Simulation summary

compound  space group  case  theory  remark  result
SrB2S4  R-3, no. 148  -  r2SCAN+rVV10  -  shear modulus 11 GPa; Young's modulus 29 GPa
Co14Ni  P4_2/mnm, no. 136  interstitial Se (Se(i))  DFT (r2SCAN)  -  volume that one added Se atom takes up 21.9 Å³; change of the cell's net moment with one Se atom added 0.07 μB
Tl3TaSe2S2  Fmm2, no. 42  -  HSE06+D3  -  calculated least direct gap 2.39 eV; calculated band gap with spin-orbit coupling 2.01 eV; density 7.46 g/cm³; energy above competing phases 49 meV/atom
(1 0 -1) CaBi4O8 surface  P-1, no. 2  -  DFT (r2SCAN)  -  surface energy 0.01 J/m²
(1 1 1) Zr6PtGa surface  Pm-3, no. 200  -  DFT (r2SCAN)  on (111), with the saddle 0.83 eV below the gas  barrier to splitting gaseous H2S in r2SCAN 0.00 eV
Ti4VN4  I4/m, no. 87  -  DFT (r2SCAN)  -  density 5.35 g/cm³; energy above competing phases 25 meV/atom; cohesive energy 6.45 eV/atom; states at Fermi level 0.35 per eV per atom
CdZn2Se3  Cc, no. 9  -  the study of doping limits (r2SCAN+rVV10, against HSE06's band edges)  -  n-type doping limit below the conduction-band bottom -0.31 eV; p-type doping limit above the valence-band top -0.36 eV
TiNb2C2  C2/c, no. 15  -  DFT (r2SCAN)  -  bulk modulus 211 GPa